## clean platinum (111) surface, ordered monolayer of the alkyne C8H6 (R-C≡CH → RCC* + ½ H2, R = phenyl), 5 molecules/nm², 2 per cell
BEEF-vdW on rev-vdW-DF2 geometries results
remark: not checked against measurements; includes a rearrangement of the surface
grafting energy per molecule from the vapour onto the ungrafted surface (favourable when negative): -1.00 eV

## α-quartz SiO2(0001) with a geminal silanol density of 9.7 nm⁻², band of the symmetric Si-O stretch of OH bonded to Si (2 modes per cell) at the reacting site before the step O-H* + HfCl4 → O-HfCl3* + HCl, 1.4 nm² surface cell
r2SCAN+rVV10 results
remark: such values missed their lab check in r2SCAN+rVV10; less sure, as it couples to atoms that were held
harmonic frequency ω of the band's lowest-frequency mode: 874 cm-1
harmonic frequency ω of the band's highest-frequency mode: 885 cm-1

## vapor-phase conversion of MoBr4 and SiCl3 into MoBr3 and SiBrCl3 by an abstraction mechanism
ωB97M-V//ωB97X-D3(BJ) results
κ_Eck at 100 °C for the highest-lying TS: 1
κ_Eck at 200 °C for the highest-lying TS: 1
κ_Eck at 300 °C for the highest-lying TS: 1
κ_Eck at 400 °C for the highest-lying TS: 1

## a regular O atom near the interface of SiO2 on Si0.5Ge0.5(001) strained to Si, 0.5 Å into the amorphous SiO2 from interface 2, total charge +1, reaction: H in a bond of the channel → H on the interface's O
HSE06 results
remark: one path at one site in one model; not checked against measurements
total-energy change from initial to final state: 0.23 eV

## amorphous mixed oxide of indium, gallium and zinc in the atomic proportions 1:3:2, O atom (neighbours Ga at 1.85 Å (which has 4 O), Zn at 1.88 Å (4 O), Ga at 1.92 Å (4 O)), defect-free, melt-quenched sample 8
r2SCAN ΔSCF results
remark: not checked against measurements; a learned potential made the glass
O 1s core-level binding energy shift relative to the O average in the defect-free film: 0.34 eV

## amorphous mixed oxide of indium, gallium and zinc in the atomic proportions 1:2:1, O atom (bonded to 1 In, 1 Ga and 1 Zn; 3.61 Å from the defect) at interstitial H (charge -1; as a hydroxyl; nearest metals Ga at 2.2 Å, Zn at 2.4 Å, Zn at 2.5 Å, Ga at 2.5 Å and Zn at 2.6 Å)
r2SCAN results
remark: not checked against measurements; a learned potential made the glass; metals trap two of the electrons, and in HSE06 such forms are almost never as stable as charge +1; includes a lasting rearrangement of the glass; without the cell's charged background, about 0.2 eV higher per unit of positive charge; with the core hole its sign may differ
O 1s BE shift (initial state only) vs. mean O BE of the defect-free film: -0.43 eV
ΔEB(O 1s, initial state) with respect to the same site in the defect-free cell: -0.10 eV

## SiC (F-43m), Sn substituting for Si at the C core of a 90° Shockley partial, Burgers vector 1/6⟨112⟩, line along ⟨110⟩, glide plane (111), core structure: glide set, with the double-period reconstruction, one defect per 12.3 Å of line
HSE06 on r2SCAN geometries results
remark: the same calculation in r2SCAN missed its lab check in Si
defect–dislocation interaction energy, attraction counted as positive, Fermi energy 0.55 eV above the valence band edge: 1.00 eV
defect–dislocation interaction energy, attraction counted as positive, Fermi energy 2.23 eV above the valence band edge: 1.00 eV

## protonolysis reaction SiBr3OH(g) + H2O(g) → SiBr2(OH)2(g) + HBr(g)
ωB97M-V//ωB97X-D3(BJ) results
remark: this method missed its lab check on activation energies; part of the path wasn't followed, so the barrier may be higher
activation enthalpy ΔH‡ at 298 K for the singlet pathway from isolated reactants: 51.6 kJ mol⁻¹

## substitutionally Al-doped MgZnO2 (Pmc21), Al_Mg on 3.12% of the Mg sites, 6.6×10²⁰ cm⁻³, ordered alloy, periodically repeated neutral dopants, lattice constants fixed at the undoped r2SCAN values, no SOC
TASK on r2SCAN geometries results
remark: not checked against measurements
Fermi energy referenced to the CBM (RBA, dopant-free host, same electron density): 0.687 eV
D(EF) for rigid bands of the pure host at matched electron density: 1.6e+21 per eV per cm³

## TaB2 (P6/mmm), C bound to the B vacancy, C in 3-fold B coordination
PBEsol on rescaled r2SCAN geometries results
remark: not checked against measurements; the real crystal is probably full of vacancies, unlike this ideal one
binding energy of interstitial carbon to the vacancy excluding ZPE (positive for attraction): 2.53 eV
zero-point-corrected vacancy binding energy E_bind of interstitial C (ZPE from r2SCAN, positive when binding is favorable): 2.58 eV

## bare (-111) surface of monoclinic ZrO2, etch step *ZrBr + HBr(g) → *ZrBr-Br + H (on 1 O), where Br is shared with Zr (HBr splitting its H-Br bond; once the site has reacted with 1 HBr), 1.33 nm² supercell
r2SCAN+rVV10 results
remark: not checked against measurements; a barrierless path may exist; a higher saddle may lie on the way; other bonds change too; the product isn't quite the equation's; the saddle covers only a later part of the step; the saddle covers only part of the step
transition-state energy relative to the final state, ETS − EFS: 0.71 eV

## the gas-phase ligand exchange Cu(dmap)2 + Al(CH3)2Cl → Cu(dmap)Cl + Al(dmap)(CH3)2, dmap: 1-dimethylamino-2-propoxide
PW6B95-D3(BJ)//ωB97X-D3(BJ) results
remark: not checked against measurements; the saddle lies below the separated products
Δ‡H at 298 K (doublet PES, referenced to separated reactants): -108.6 kJ mol⁻¹